formula  symmetry  system  experimental value  functional  remark  VBM depth below vacuum [eV]
α-CsCl  -  (110)-oriented surface, 17.2 Å slab  CsCl (Pm-3m): ionisation energy 7.71 eV (photoelectric threshold)  GGA-PBEsol  -  5.47
Ca2 I1 P1  R-3m, rhombohedral  (11-20)-oriented surface, 17.2 Å slab  -  PBE0@PBE  -  4.67
ordered InSe₀.₅S₀.₅  P3m1, trigonal  free-standing 2D crystal, 2 ML  -  HSE  -  6.23
In4 N1 P3  R3m, rhombohedral  (11-20)-oriented surface, 10.2 Å slab  -  r²SCAN  -  5.36
Ga2AlN3  P3m1  (11-20) surface, 7.9 Å film  -  GGA-PBEsol  -  5.66
ordered Ga₀.₅Al₀.₅Te  P3m1, trigonal  free-standing 2D crystal, 1 ML  -  MS2  doubtful  5.38
Pt1 Se4 Sn1  -  free-standing 2D crystal, biaxial strain ε∥ = -2%  -  DFT-LDA  -  5.48
ordered Hg₀.₅Zn₀.₅S  R3m, rhombohedral  (11-20)-oriented surface, 7.9 Å slab  -  AM05  -  5.74
ordered Ge₀.₅Si₀.₅O₂  P2₁, monoclinic  (001)-oriented surface, 7.1 Å slab  -  HSE06@PBE  -  9.53
ordered In₀.₈Ga₀.₂As₀.₈Sb₀.₂  R3m, rhombohedral  (11-20)-oriented surface, 4.3 Å slab  -  GGA-PBEsol  -  5.05
C1 Ge1 Si2  R3m, rhombohedral  (11-20)-oriented surface, 3.4 Å slab  -  GGA-PBE  -  4.80
bronze-phase TiO₂  -  (100)-oriented surface, 17.6 Å slab  TiO2 (anatase, I41/amd): ionisation energy 7.3 eV (valence band maximum relative to vacuum)  GGA-PBE  -  7.45
In3 S1 Se1 Te1  Cm, monoclinic  free-standing 2D crystal, 3 ML  -  DFT-LDA  doubtful  5.43
Al1 In2 Sb3  P3m1, trigonal  (11-20)-oriented surface, 6.8 Å slab  -  PBE0@PBE  -  5.33
ordered MgS₀.₅Se₀.₅  R3m, rhombohedral  (11-20)-oriented surface, 10.3 Å slab  -  PBEsol+D3(BJ)  -  6.07
Bi2O2Se  I4/mmm  (101) surface, 11.2 Å film  Bi2O2Se (I4/mmm): ionisation energy 5.1 eV (n-type, valence band level)  revPBE  -  4.47
galena (PbS)  Fm-3m  (001) surface, 14.8 Å film  PbS (Fm-3m): ionisation energy 5 eV (photoemission threshold)  TPSS  -  4.22
cristobalite-like GeSe₂  I-42d, tetragonal  (110)-oriented surface, 12.2 Å slab  -  GGA-PBEsol  -  6.07
ordered W₀.₅Mo₀.₅Se₁.₅Te₀.₅  -  free-standing 2D crystal  -  GGA-PBEsol  doubtful  5.32
zinc-blende InP  F-43m, cubic  (110)-oriented surface, 4.2 Å slab  ionisation energy 5.69 eV ((110) face, photothreshold)  HSE06@PBE  -  5.78
Sc3Al2N5  Immm  (010) surface, 6.6 Å film  -  GGA-PBE  -  3.96
Al2O3  -  (0001) film, about 9 Å thick, with Sc for the outermost Al  -  SCAN  -  3.03
F1 N1 Zr1  F-43m, cubic  (110)-oriented surface, 9.1 Å slab  -  AM05  -  4.59
Hf1 O2  Pca2₁, orthorhombic  (100)-oriented surface, 10.4 Å slab  -  GGA-PBEsol  -  7.20